rev-vdW-DF2 run on OH-terminated α-cristobalite SiO2(101) with 4.9 single Si-OH groups per nm², band of the bend of OH bonded to Si (one mode per cell) at the reacting site after the step O-H* + Hf(NEt2)4 → O-Hf(NEt2)3* + HNEt2, slab model with a cell area of 1.6 nm² (remark: not checked against measurements; the product may have lower forms) finished: infrared intensity (per cell, field normal to the surface) = 18 km/mol